First-principles data

- gas-phase ion-pair dissociation e⁻ + RuO$_{2}$F$_{2}$ → RuO$_{2}$F⁺ + F⁻ + e⁻: PBE0-D3(BJ)//ωB97X-D3(BJ) (remark: not checked against measurements; the double hybrid and the other functionals disagree; a ground state's spin is unsure) thermochemical threshold energy at 0 K 10.64 eV
- aminated m-HfO$_{2}$(001) (3.8 bridging NH$_{2}$/nm², 3.8 bridging OH/nm²), etch step *Hf + *OH + HI(g) → *Hf-I + H2O(g) (HI turning OH into H2O), 1.06 nm² slab cell: HSE06-D3(BJ)//r2SCAN+rVV10 (remark: not checked against measurements; other bonds change too; the surface is metastable, as it has a lower form) reverse barrier (from the adsorbed products) 1.41 eV, overall barrier (largest rise from any state to a later one, desorption included) 2.23 eV
- H-transfer step from adsorbed CCHCHCHO to the W(110) surface, CCHCHCHO* → CCHCHCO* + H*: optB88-vdW//rev-vdW-DF2 (remark: not checked against measurements) reaction energy (each species adsorbed separately) -0.60 eV
- Ga-As bond oxidation in an aqueous medium with HO$_{2}$⁻ as the oxidant (GaAs represented by a Ga(OH)$_{2}$(H$_{2}$O)-AsH$_{2}$ cluster), explicit solvation by 3 extra waters, 1 molar etchant, oxidation in more than one elementary step: PBE0-D3(BJ)/SMD//B3LYP-D4 (remark: this method missed its lab check; includes the metal's uptake of water; the metal may hold too few waters) Gibbs energy of the reactant complex relative to the separated reactants (25 °C) -44.0 kJ/mol, Gibbs energy of the first transition state relative to the separated reactants (As-O forms, O-O breaks and 2 H transfers, 25 °C) 36.5 kJ/mol, Gibbs energy of the first intermediate relative to the separated reactants (with the bond whole and no new group other than water on the metal after the oxidant has split, 25 °C) -294.3 kJ/mol, Gibbs energy of the second transition state relative to the separated reactants (Ga-O forms, 25 °C) -261.4 kJ/mol, Gibbs energy of the second intermediate relative to the separated reactants (with the bond whole and a new group other than water on the metal after the oxidant has split, 25 °C) -266.6 kJ/mol, Gibbs energy of the third transition state relative to the separated reactants (Ga-As breaks and 2 H transfers, 25 °C) -253.6 kJ/mol
- tetragonal (P42/nmc) ZrO2, clamped to the polar phase's (111) plane at -2% biaxial strain, in its own lowest orientation: r2SCAN (remark: the same calculation in r2SCAN+rVV10 missed its lab check) energy relative to the polar Pca21 film 10.9 meV per formula unit
- zinc-blende-type AlN alloyed with Mg and Si at cation fractions of 25% and 25%, respectively, 0 GPa, Al$_{24}$Mg$_{12}$Si$_{12}$N$_{48}$ quasirandom supercell, single configuration: r2SCAN+rVV10 effective coordination number of Al 3.8, mean bond length of Al 1.885 Å, effective coordination number of Si 3.9, mean bond length of Si 1.768 Å, effective coordination number of Mg 3.9, mean bond length of Mg 2.025 Å
- H$_{2}$O$_{2}$/fluorinated w-ZnO(10$\bar{1}$0) (11.9 F nm⁻²), molecularly adsorbed at 0.75 per nm²: RPBE-D3//r2SCAN+rVV10 (remark: not checked against measurements; the surface is metastable, as it has a lower form) adsorption energy (negative if bound) -0.79 eV
- clean Ru(0001), reaction RuO4 → RuO3* + O* at a full inhibitor layer of hexafluoroacetylacetone (enol) (bound by Hhfac → C5HO2F6* + ½ H2; 2.5 per nm²), less one molecule per cell,, in-plane cell area 1.57 nm²: rev-vdW-DF2//r2SCAN+rVV10 (remark: not checked against measurements; from a constrained structure, not a true saddle; the inhibitors move aside, over an unknown barrier) transition-state energy (relative to the separated reactants) -3.58 eV, activation barrier (from the adsorbed state) 0.42 eV, shift of the transition-state energy by the inhibitor (inhibited less uninhibited surface, each at its best site) 0.96 eV
- wurtzite Al0.75Sc0.25N with B on 8.33% of the cation sites, (0001) film at +1% biaxial strain, one quasi-random Al32Sc12B4N48 cell: r2SCAN+rVV10 effective coordination number of N 3.2, mean bond length of N 1.839 Å
- wurtzite-structure Al$_{0.75}$Sc$_{0.25}$N with 8.33% of its cation sites occupied by Y, ε = +3% (biaxial), (0001) film, Al$_{32}$Sc$_{12}$Y$_{4}$N$_{48}$ SQS supercell, collective wurtzite-to-wurtzite inversion via the layered-hexagonal geometry: r2SCAN (remark: the same calculation in r2SCAN+rVV10 missed its lab check; real films switch at far lower fields) intrinsic coercive field from the path's steepest slope (forward) 14.4 MV/cm, intrinsic coercive field from the path's steepest slope (backward) 13.0 MV/cm
- bimolecular gas-phase exchange In(CH$_{3}$)$_{3}$ + AlI$_{3}$ → In(CH$_{3}$)$_{2}$I + Al(CH$_{3}$)I$_{2}$: ωB97M-V//ωB97X-D3(BJ) (remark: not checked against measurements) reaction enthalpy at 298 K -54.7 kJ/mol, Gibbs energy of reaction at 100 °C and 1 bar -60.0 kJ/mol, Gibbs energy of reaction at 200 °C and 1 bar -61.5 kJ/mol, Gibbs energy of reaction at 300 °C and 1 bar -63.1 kJ/mol, Gibbs energy of reaction at 400 °C and 1 bar -64.7 kJ/mol
- gaseous Ta(SiH3)F4, name: tetrafluoro(silyl)tantalum: ωB97X-D3(BJ) Ta-Si distance 2.619 Å, shortest Ta-F distance (center to ligand) 1.856 Å, longest Ta-F distance (center to ligand) 1.878 Å, smallest F-Ta-F angle 92 degrees, largest F-Ta-F angle 170 degrees, smallest F-Ta-Si angle 83 degrees
- a-InGaZnO (In:Ga:Zn = 4:1:1) with one O atom replaced by N, O site originally coordinated by Ga (1.98 Å) and three In (2.11, 2.23 and 2.43 Å): HISS (remark: a learned potential made the glass; not checked against measurements, and a related check on crystals missed; one site in one model) reaction energy of filling the O vacancy (negative if favourable) (from ½N2, charge +2 when empty and -1 when filled, Fermi level at the conduction band minimum) 0.47 eV
- Se + W system (two neutral atoms in free space), lowest of the calculated electronic states: scalar-relativistic r2SCAN highest occupied orbital energy (0.8 Å apart) -4.29 eV, highest occupied orbital energy (0.9 Å apart) -4.42 eV, highest occupied orbital energy (1 Å apart) -4.53 eV, highest occupied orbital energy (1.1 Å apart) -4.61 eV, highest occupied orbital energy (1.2 Å apart) -4.53 eV, highest occupied orbital energy (1.3 Å apart) -4.60 eV
- H-covered Si(001)-2×1 with unrebonded SB steps, reaction SiHCl3(g) + H* → SiHCl2* + HCl(g) (exchange with a surface group; the two bonds swap partners) at a surface Si atom at a step's edge, 4.73 nm² cell: rev-vdW-DF2//r2SCAN+rVV10 (remark: not checked against measurements) adsorption energy before reaction (negative if bound) -0.31 eV, reaction energy (from the separated reactants to the separated products) 0.78 eV, reaction energy (from the separated reactants to the adsorbed products, before desorption) 0.58 eV, desorption energy of the gaseous product 0.20 eV
- reaction Hf(N(CH3)2)2(NH2)* → Hf(N(CH3)2)2* + NH2* on Hf/N-terminated HfN(100): optB88-vdW//rev-vdW-DF2 (remark: the same calculation in rev-vdW-DF2 missed its lab check; the program warned about an electronic state) activation barrier from the adsorbed reactant 0.76 eV